bare Ir(111), C atom (bonded to H and 2 C, and to Ir of the surface; one of 4 alike) of intact adsorbed benzotriazole, coverage 0.98 per nm² | PBEsol ΔSCF on r²SCAN+rVV10 geometries (remark: its lab check passed, but had no case like this) | core-level C 1s binding energy (from the Fermi level, calibrated to one measured line): 284.50 eV
clean Cu(111) surface, C atom (bonded to 3 H and Al; one of 2 alike) of intact adsorbed AlMe2F, θ = 1.14 nm⁻² | r²SCAN ΔSCF on r²SCAN+rVV10 geometries (remark: its lab check passed, but had no case like this) | core-level C 1s binding energy (from the Fermi level, calibrated to one measured line): 282.78 eV
dimerized Si(100) (2×1) fully covered by NH2/H pairs, one per dimer, with the NH2 groups in line along one side of the row, C atom (in C9H24HfN3; bonded to 2 H, N and C; one of 3 alike) of the adsorbed product of the step N-H* + Hf(NEtMe)4 → N-Hf(NEtMe)3* + HNEtMe, θ = 0.85 nm⁻² | PBEsol ΔSCF on r²SCAN+rVV10 geometries (remark: its lab check passed, but had no case like this; the product may have lower forms) | core-level C 1s binding energy (from the vacuum level of the adsorbate-free surface, calibrated to one measured line): 289.51 eV
am-SiO2 with a surface concentration of 4.1 Si-CH3 moieties per nm², C atom (in a molecule with no bond to the surface; bonded to H and 2 N) of intact adsorbed imidazole, θ = 0.69 nm⁻² | r²SCAN ΔSCF on r²SCAN+rVV10 geometries (remark: its lab check passed, but had no case like this; one small patch, and a learned potential made the glass) | core-level C 1s binding energy (from the vacuum level of the adsorbate-free surface, calibrated to one measured line): 290.53 eV
gaseous bis(acetylacetonato)nickel (Ni(acac)2), C atom (bonded to H and 2 C; one of 2 alike), isolated molecule | PBEsol ΔSCF on r²SCAN+rVV10 geometries (remark: its lab check passed, but lacked some of these elements) | core-level C 1s binding energy (from the vacuum level, calibrated to one measured line): 289.50 eV | core-level C 1s binding-energy shift (relative to C bonded to 4 H in gaseous CH4): -1.34 eV
amorphous InGaZnO4 with 6.9 OH per nm², C atom (bonded to 3 H and N; one of 2 alike) of intact adsorbed SiH3(NMe2), coverage 0.86 per nm² | r²SCAN ΔSCF on r²SCAN+rVV10 geometries (remark: its lab check passed, but had no case like this; one small patch, and a learned potential made the glass; the surface is metastable, as it has a lower form; partly dissociated, with a bond stretched by over 18%) | core-level C 1s binding energy (from the vacuum level of the adsorbate-free surface, calibrated to one measured line): 290.51 eV
β-Si3N4 (0001) facet functionalized with NH2 at 6.0/nm² and NH at 6.0/nm², C atom (in C6H18N3Sn; bonded to 3 H and N; one of 6 alike) of the adsorbed product of the step N-H* + Sn(NMe2)4 → N-Sn(NMe2)3* + HNMe2, θ = 0.67 nm⁻² | PBEsol ΔSCF on r²SCAN+rVV10 geometries (remark: its lab check passed, but had no case like this; the product may have lower forms) | core-level C 1s binding energy (from the vacuum level of the adsorbate-free surface, calibrated to one measured line): 289.96 eV
clean RuAl(110), C atom (in CO; bonded to O, and to 2 Ru of the surface) of reacted W(CO)6 (split into C4O4W (on Al and Ru) and 2 × CO (on Ru)), θ = 1.00 nm⁻² | RPBE ΔSCF on r²SCAN+rVV10 geometries (remark: its lab check passed, but had no case like this; other products may be lower) | core-level C 1s binding energy (from the Fermi level, calibrated to one measured line): 285.63 eV
bare C54-TiSi2(001), C atom (bonded to 3 H and N; one of 3 alike) of intact adsorbed NMe3, coverage 0.64 per nm² | PBEsol ΔSCF on r²SCAN+rVV10 geometries (remark: its lab check passed, but had no case like this; the thin slab distorts; the surface is metastable, as it has a lower form) | core-level C 1s binding energy (from the Fermi level, calibrated to one measured line): 286.20 eV
hydroxyl-terminated α-Al2O3(0001) at a bridging OH coverage of 15.3 nm⁻², C atom (in C2F3O2; bonded to 3 F and C) of the adsorbed product of the step OH* + CF3COOH → O2CCF3* + H2O, θ = 0.73 nm⁻² | r²SCAN ΔSCF on r²SCAN+rVV10 geometries (remark: its lab check passed, but had no case like this; the product may have lower forms) | core-level C 1s binding energy (from the vacuum level of the adsorbate-free surface, calibrated to one measured line): 296.84 eV
clean Si-Co-Si trilayer-terminated CoSi2(111), C atom (bonded to 2 H and C, and to Si of the surface; one of 2 alike) of intact adsorbed C2H4, θ = 0.91 nm⁻² | PBEsol ΔSCF on r²SCAN+rVV10 geometries (remark: its lab check passed, but had no case like this) | core-level C 1s binding energy (from the Fermi level, calibrated to one measured line): 283.65 eV
clean InP(110), C atom (bonded to H and 2 C) of intact adsorbed acetylacetone (enol), θ = 0.68 nm⁻² | HSE06 ΔSCF on r²SCAN+rVV10 geometries (remark: its lab check passed, but had no case like this; less sure, as electrons probably drifted into a level that the hole pulls down) | core-level C 1s binding energy (from the vacuum level of the adsorbate-free surface, calibrated to one measured line): 289.99 eV
bare Mo(110), C atom (bonded to 2 H, C and Al, and to Mo of the surface; one of 3 alike) of intact adsorbed AlEt3, coverage 0.89 per nm² | RPBE ΔSCF on r²SCAN+rVV10 geometries (remark: its lab check passed, but had no case like this; at best metastable, as a reacted form is lower) | core-level C 1s binding energy (from the Fermi level, calibrated to one measured line): 283.62 eV
hydroxyl-covered wurtzite-type ZnO(0001) bearing 5.6 bridge-bonded OH groups per square nanometer, C atom (in C5H7O2; bonded to H and 2 C) of reacted acetylacetone (enol) (split into C5H7O2 (on Zn) and H (on O)), θ = 0.92 nm⁻² | PBEsol ΔSCF on r²SCAN+rVV10 geometries (remark: the slab has an unscreened polarization field; the slab's own field lowers the top's lines by roughly 0.2 eV against the substrate's; other products may be lower) | core-level C 1s binding energy (from the vacuum level of the adsorbate-free surface, calibrated to one measured line): 287.89 eV
clean W(110) surface, C atom (in C5MoO5; bonded to O and Mo, and to 3 W of the surface; C-O 1.39 Å, C-Mo 2.22 Å, C-surface W 2.12 to 2.23 Å) of the adsorbed product of the step Mo(CO)6 → Mo(CO)5* + CO*, θ = 0.88 nm⁻² | PBEsol ΔSCF on r²SCAN+rVV10 geometries (remark: its lab check passed, but had no case like this; the product may have lower forms) | core-level C 1s binding energy (from the Fermi level, calibrated to one measured line): 284.50 eV
hydroxyl-covered monoclinic HfO2(-111) with OH densities of 2.3 nm⁻² (terminal) and 2.3 nm⁻² (bridging), C atom (bonded to H and 2 N) of intact adsorbed imidazole, θ = 0.76 nm⁻² | PBEsol ΔSCF on r²SCAN+rVV10 geometries (remark: its lab check passed, but had no case like this) | core-level C 1s binding energy (from the vacuum level of the adsorbate-free surface, calibrated to one measured line): 292.20 eV
bare Ru(0001), C atom (bonded to H, 2 C and Ru; one of 4 alike) of intact adsorbed tricarbonyl(1,3-cyclohexadiene)ruthenium, coverage 0.99 per nm² | PBEsol ΔSCF on r²SCAN+rVV10 geometries (remark: its lab check passed, but had no case like this; at best metastable, as a reacted form is lower; a charge-transfer final state, so the main line may lie higher) | core-level C 1s binding energy (from the Fermi level, calibrated to one measured line): 284.09 eV
gaseous (cyclopentadienyl)tris(dimethylamido)zirconium (ZrCp(NMe2)3), C atom (bonded to H, 2 C and Zr; one of 5 alike), free gas-phase molecule | HSE06 ΔSCF on r²SCAN+rVV10 geometries (remark: its lab check passed, but lacked some of these elements) | core-level C 1s binding energy (from the vacuum level, calibrated to one measured line): 289.95 eV | core-level C 1s binding-energy shift (relative to C bonded to 4 H in gaseous CH4): -0.89 eV
pristine (-111) facet of m-ZrO2, C atom (in C4F4; bonded to 2 C, and to Zr of the surface) of reacted hexafluorobutadiene (split into C4F4 (on O and Zr) and 2 × F (on Zr)), θ = 0.75 nm⁻² | HSE06 ΔSCF on r²SCAN+rVV10 geometries (remark: its lab check passed, but had no case like this; other products may be lower; less sure, as electrons probably drifted into a level that the hole pulls down) | core-level C 1s binding energy (from the vacuum level of the adsorbate-free surface, calibrated to one measured line): 289.41 eV
gaseous bis(acetylacetonato)palladium (Pd(acac)2), C atom (bonded to 3 H and C; one of 4 alike), free gas-phase molecule | PBEsol ΔSCF on r²SCAN+rVV10 geometries (remark: its lab check passed, but lacked some of these elements) | core-level C 1s binding energy (from the vacuum level, calibrated to one measured line): 290.56 eV | core-level C 1s binding-energy shift (relative to C bonded to 4 H in gaseous CH4): -0.28 eV
bare NiSi(010), in the setting Pnma, whose b is the shortest axis, C atom (bonded to H and 2 C, and to Ni of the surface) of intact adsorbed thiophene, coverage 0.89 per nm² | RPBE ΔSCF on r²SCAN+rVV10 geometries (remark: its lab check passed, but had no case like this; the thin slab distorts; the surface is metastable, as it has a lower form) | core-level C 1s binding energy (from the Fermi level, calibrated to one measured line): 284.60 eV
clean TiC(100), surface C atom (bonded to 5 Ti; level with the surface's top heavy atom; one of 13 alike) | r²SCAN ΔSCF on r²SCAN+rVV10 geometries (remark: its lab check passed, but had no case like this) | core-level C 1s binding energy (from the Fermi level, calibrated to one measured line): 281.37 eV | core-level C 1s binding-energy shift (relative to the substrate's own line): -0.20 eV | initial-state part of the C 1s shift (relative to the substrate's own line): -0.06 eV | final-state (screening) part of the C 1s shift (relative to the substrate's own line): -0.14 eV
gaseous toluene, C atom (bonded to H and 2 C; the 3rd highest in binding energy of 3 such; one of 2 alike), free gas-phase molecule | HSE06 ΔSCF on r²SCAN+rVV10 geometries | core-level C 1s binding energy (from the vacuum level, calibrated to one measured line): 290.08 eV | core-level C 1s binding-energy shift (relative to C bonded to 4 H in gaseous CH4): -0.76 eV
bare Al(111), C atom (bonded to 3 H and C) of intact adsorbed EtSH, coverage 0.91 per nm² | PBEsol ΔSCF on r²SCAN+rVV10 geometries (remark: its lab check passed, but had no case like this; the hole is probably overscreened in this small cell) | core-level C 1s binding energy (from the Fermi level, calibrated to one measured line): 285.67 eV